First-principles data

- ordered Hf0.5Zr0.5O2 [Pc], N–W defect pair (N_O–W_Hf), chemically ordered alloy, most stable configuration at every charge state: HSE06 (remark: the supercell may bias an open shell's anisotropy; it may have changed its form; not checked against measurements) thermodynamic transition level ε(+1/0) relative to the valence band maximum under +2% biaxial strain in the (001) plane 3.660 eV